{"formula": "Cu(111) (bare) versus SiOCH, represented by methylated amorphous SiO2 with 2.8 Si–CH3 and 1.4 OH per nm²", "case": "initial uptake of pentakis(dimethylamido)tantalum after the inhibitor (dimethylamino)trimethylsilane (100 Pa; a layer with a one-molecule gap in each cell wherever it stays, which leaves SiOCH with none), precursor at 10 Pa", "xc": "transition-state theory on rev-vdW-DF2//r²SCAN+rVV10 (no better than guessing on published processes)", "remark": "this method missed its lab check on sticking probabilities; first steps on ideal surfaces, not a film's selectivity; one patch of a glass that a learned potential made; the slab may have a lower form; this approach missed its lab check on selectivity; uptake on Cu(111) may be too high", "log10[uptake rate on Cu(111) / uptake rate on SiOCH] at 150 °C": -0.9, "log10[uptake rate on Cu(111) / uptake rate on SiOCH] at 250 °C": -1.8, "log10[uptake rate on Cu(111) / uptake rate on SiOCH] at 350 °C": -2.2}
{"formula": "beta-Si3N4", "case": "antimony on the nitrogen site, charge +2, on the N site with 3 Si at 1.73 Å, atom: Sb with 5 N at 2.33 to 3.00 Å and 3 Si at 2.36 Å, part of the defect", "xc": "r²SCAN ΔSCF", "remark": "such values missed their lab check, which had only other elements", "Sb 3d core-level binding energy shift relative to substitutional Sb on the Si site in charge state +1 [eV]": -1.92, "initial-state Sb 3d binding-energy shift with respect to the Sb_Si defect with charge +1 [eV]": -1.59, "final-state component of the Sb 3d CLS (vs. Sb_Si with q = +1) [eV]": -0.33}